According to rev-vdW-DF2, the dissociation of adsorbed Ta(NH$_{3}$)I to adsorbed TaI and NH$_{3}$ on N-terminated ε-TaN(10$\bar{1}$1) has a TS Ta···N distance (bond cleavage) of 3.17 Å, a magnitude of the imaginary vibrational wavenumber at the saddle point, slab kept rigid of 45 cm-1, a transition-state net Bader charge of the adsorbate of 0.65 e and a ZPVE correction to the forward barrier height of -0.02 eV.